Calculated properties

| Compound | Symmetry | Functional | Remark | Energy of formation [eV per atom] |
|---|---|---|---|---|
| LiPdH | No. 123 | r2SCAN+SOC | doubtful: it includes the strain energy of another functional's geometry | -0.4 |
| MgZnSiGeO6 | Cm | PBEsol | - | -2.1 |